Calculated properties

- rhombohedral rubidium bisulfide (R3m), (11-20) facet, 15.5-Å-thick slab: PET-OMat-S (machine-learned potential) surface energy 0.16 J/m²
- hexagonal Hf5MoN6 (P-62m): PBEsol volume 11.1 Å³ per atom
- triclinic ZrBr2I2 (P-1), Ti_Zr center, 1 in every 6 substituted: r2SCAN+rVV10 theoretical widest gap near the Fermi level 1.496 eV, theoretical gap between filled and empty levels 1.496 eV
- tetragonal In2BP3 (I-4m2), Fe_In center, 1 in every 10 substituted: HSE06 theoretical widest gap near the Fermi level 0.584 eV, theoretical gap between filled and empty levels 0.584 eV, largest spin moment on one atom 1.860 μB
- tetragonal Ti3Ir2Pd (P4/mmm): SOGGA11 density of states within about 0.4 eV of the Fermi level 1.121 states/eV per atom
- rhombohedral Ba6IrPt (R-3), (11-20) facet, 11.4-Å-thick slab: HSE06 work function 2.22 eV
- Nb5Ni, (010)-oriented film, film thickness ~13 Å, {110}-oriented with respect to the parent cubic axes, V in place of the outermost Nb: HISS+SOC work function 4.45 eV
- tetragonal Zr4TiC5 (I4/mmm): r2SCAN formation energy -1.01 eV per atom